## tantalum boride Ta2B (space group P-3m1), constrained to the Ta2C lattice
LDA results
theoretical E_gap: 0.00 eV
measured: unstrained Ta2B (C16 (Al2Cu type), I4/mcm): band gap = 0 eV (a metal, no gap)

## In2PN (space group R3m)
PBEsol results
theoretical E_gap: 0.00 eV

## diamond (C), uniaxial strain ∥ [001]: +0.8%
GW (G0W0 from PBE) results
theoretical E_gap: 5.36 eV
measured: C (diamond, Fd-3m): band gap = 5.45 eV (undoped)

## GaInP2 (space group P-4m2)
PBE0@PBE results
theoretical E_gap: 2.48 eV
measured: GaInP2 (phase not stated): band gap = 1.8 eV

## intermetallic TiCu2In (space group Fm-3m), constrained to the TiCu2Al lattice
WC results
theoretical E_gap: 0.00 eV

## C15 ZrMo2 (space group Fd-3m)
PBE+rVV10L results
theoretical E_gap: 0.00 eV
measured: band gap = 0 eV (Laves, a metal, no gap)

## fcc La (space group Fm-3m), biaxially strained by +1% in the (001) plane
WC results
theoretical E_gap: 0.00 eV
measured: unstrained La (fcc, Fm-3m): band gap = 0 eV (a metal, no gap)

## rubidium bromide RbBr (space group Fm-3m), constrained to the KBr lattice
HSE06@PBE results
theoretical E_gap: 5.87 eV
measured: unstrained RbBr (rocksalt, Fm-3m): band gap = 7.4 eV